{"compound": "Y2IrSi", "space_group": "P21/m", "method": "r2SCAN", "imaginary dielectric function ε2 (interband only) at 0.5 eV": 64, "imaginary dielectric function ε2 (interband only) at 0.75 eV": 54, "imaginary dielectric function ε2 (interband only) at 1 eV": 40, "imaginary dielectric function ε2 (interband only) at 1.25 eV": 25, "imaginary dielectric function ε2 (interband only) at 1.5 eV": 18, "imaginary dielectric function ε2 (interband only) at 2 eV": 12}
{"compound": "ordered Mg₀.₂Hg₀.₈Te", "space_group": "P3m1, #156", "method": "r2SCAN+rVV10", "average Mg Bader charge [e]": 1.60, "average Hg Bader charge [e]": 0.18, "average Te Bader charge [e]": -0.46}
{"compound": "KTlGeSeS₂", "space_group": "P-1, #2", "method": "r2SCAN+rVV10", "formation energy per atom [eV per atom]": -0.8}
{"compound": "Na₃In₃SnO₈", "space_group": "R-3m, #166", "method": "r2SCAN shifted to the HSE06 gap", "long-wavelength refractive index": 1.82, "ε_inf": 3.32, "optical constant n at 589 nm": 1.86, "optical anisotropy Δn in the long-wavelength limit": 0.091, "optical birefringence at 589 nm": 0.098, "reciprocal dispersive power": 31}
{"compound": "NaSrSb", "space_group": "P-62m, #189", "method": "r2SCAN+rVV10", "ab-plane effective electron mass [mₑ]": 0.84, "c-axis electron effective mass [mₑ]": 0.12}
{"compound": "MgWTe₃O₁₂", "space_group": "P2, #3", "method": "r2SCAN", "number of electrons in occupied 5d states per W atom": 3.0, "DOS-weighted average of E − E_VBM over occupied W 5d states [eV]": -5.23, "number of electrons in occupied 5s states per Te atom": 1.0, "DOS-weighted average of E − E_VBM over occupied Te 5s states [eV]": -9.85, "number of electrons in occupied 5p states per Te atom": 1.4, "DOS-weighted average of E − E_VBM over occupied Te 5p states [eV]": -6.16}
{"compound": "irarsite (IrAsS)", "space_group": "P2₁3, #198", "method": "r2SCAN", "modulus of rigidity [GPa]": 123, "elastic modulus [GPa]": 301, "Poisson ratio": 0.22, "mass per unit volume [g/cm3]": 10.1, "bulk modulus B [GPa]": 182, "AU": 0.29, "experiment": "IrAsS (pyrite-type derivative): density 10.23 g/cm³ (298 K, X-ray density)"}
{"compound": "Nb2PdSn", "space_group": "Immm", "method": "r2SCAN", "electric field gradient (EFG) Vzz at niobium nuclei [×10²¹ V/m²]": 3.37, "niobium electric field gradient (EFG) asymmetry parameter": 0.42, "Nb NQCC (absolute value) [MHz]": 26.1, "highest NQR transition frequency for Nb [MHz]": 4.28, "electric field gradient (EFG) Vzz at palladium nuclei [×10²¹ V/m²]": -9.20, "palladium electric field gradient (EFG) asymmetry parameter": 0.11}